## Al$_{2}$BiScO$_{6}$ (space group P4/mmm)
DFT-LDA results
density: 6.867 g/cm³
mean distance to the nearest neighbour: 1.963 Å
lattice constant a: 3.653 Å
lattice constant c: 7.319 Å
mean distance from the Sc site to its 12 nearest neighbours: 2.545 Å

## NiPdZr$_{2}$ (space group P4/mmm)
GGA-PBEsol results
density: 8.500 g/cm³
mean distance to the nearest neighbour: 2.780 Å
lattice constant a: 3.197 Å
lattice constant c: 6.642 Å
mean distance from the Pd site to its 14 nearest neighbours: 3.022 Å

## PtPdMn4 (space group R-3m)
GGA-PBE results
remark: not the ground state
density: 8.488 g/cm³
mean distance to the nearest neighbour: 2.532 Å
lattice constant a: 4.673 Å
lattice constant c: 16.18 Å
mean distance from the Mn site to its 8 nearest neighbours: 2.727 Å

## matlockite-type SrFCl (space group P4/nmm)
GGA-PBEsol results
density: 4.092 g/cm³
mean distance to the nearest neighbour: 2.666 Å
lattice constant a: 4.085 Å
lattice constant c: 6.909 Å
mean distance from the Sr site to its 4 nearest neighbours: 2.471 Å
observed: a = 4.129 Å (PbFCl type)

## K$_{5}$PH$_{2}$ (space group P4/mmm)
PBE+D3(BJ) results
density: 1.570 g/cm³
mean distance to the nearest neighbour: 2.750 Å
lattice constant a: 5.264 Å
lattice constant c: 8.719 Å
mean distance from the K site to its 2 nearest neighbours: 2.668 Å

## ErPt2Si2 (space group I4/mmm)
GGA-PBEsol results
density: 12.17 g/cm³
mean distance to the nearest neighbour: 2.531 Å
lattice constant a: 4.109 Å
lattice constant c: 9.920 Å
mean distance from the Er site to its 16 nearest neighbours: 3.175 Å

## AgSi$_{4}$ (space group Fmmm)
GGA-PBEsol results
density: 4.217 g/cm³
mean distance to the nearest neighbour: 2.400 Å
lattice constant a: 4.957 Å
lattice constant b: 6.055 Å
lattice constant c: 11.56 Å
mean distance from the Ag site to its 8 nearest neighbours: 2.891 Å

## Nb$_{2}$S$_{3}$Se (space group P3m1)
PBE+D3(BJ) results
density: 5.138 g/cm³
mean distance to the nearest neighbour: 2.488 Å
lattice constant a: 3.335 Å
lattice constant c: 24.22 Å
mean distance from the Nb site to its 6 nearest neighbours: 2.500 Å

## In5Al2GaSe8 (space group C2)
r²SCAN results
density: 5.138 g/cm³
mean distance to the nearest neighbour: 2.588 Å
lattice constant a: 11.50 Å
lattice constant b: 6.485 Å
lattice constant c: 11.53 Å
β of the conventional cell: 90.13 °

## Au$_{2}$BrF (space group I4$_{1}$md)
PBE+D3(BJ) results
density: 9.233 g/cm³
mean distance to the nearest neighbour: 2.191 Å
lattice constant a: 6.678 Å
lattice constant c: 7.950 Å
mean distance from the F site to its 2 nearest neighbours: 2.115 Å

## cubic AlLaO$_{3}$ (space group Pm$\bar{3}$m)
GGA-PBEsol results
density: 6.622 g/cm³
mean distance to the nearest neighbour: 2.042 Å
lattice constant a: 3.771 Å
mean distance from the Al site to its 6 nearest neighbours: 1.886 Å
observed: a = 3.792 Å (cubic, cubic cell); AlLaO3 (pseudocubic perovskite, R-3c): density 6.51 g/cm³ (single crystal, 298 K)

## A15 IrNb$_{3}$
GGA-PBE results
density: 11.35 g/cm³
mean distance to the nearest neighbour: 2.659 Å
lattice constant a: 5.166 Å
mean distance from the Nb site to its 14 nearest neighbours: 3.002 Å
observed: density 11.52 g/cm³, a = 5.135 Å (A15)

## ZrW$_{3}$S$_{4}$Se$_{4}$ (space group P3m1)
PBE+D3(BJ) results
density: 7.719 g/cm³
mean distance to the nearest neighbour: 2.497 Å
lattice constant a: 3.295 Å
lattice constant c: 24.87 Å
mean distance from the Zr site to its 6 nearest neighbours: 2.571 Å

## Bi$_{2}$NbAlCl$_{2}$ (space group P2/m)
PBE+D3(BJ) results
density: 6.857 g/cm³
mean distance to the nearest neighbour: 2.668 Å
lattice constant a: 6.588 Å
lattice constant b: 3.157 Å
lattice constant c: 7.096 Å
β of the conventional cell: 92.78 °

## cubic Mg$_{2}$Ge
r²SCAN results
density: 3.139 g/cm³
mean distance to the nearest neighbour: 2.751 Å
lattice constant a: 6.354 Å
mean distance from the Ge site to its 8 nearest neighbours: 2.751 Å
observed: density 3.09 g/cm³ (cubic), a = 6.38 Å (antifluorite, 298 K)

## CsTi2P2 (space group I4/mmm)
GGA-PBE results
density: 3.604 g/cm³
mean distance to the nearest neighbour: 2.740 Å
lattice constant a: 4.246 Å
mean distance from the Ti site to its 4 nearest neighbours: 2.450 Å